Computed values

crystal; case; functional; electronic density of states near the Fermi level (within about 0.4 eV) [states/eV per atom]
NbW3Te6S2; two-dimensional structure; LDA; 0.454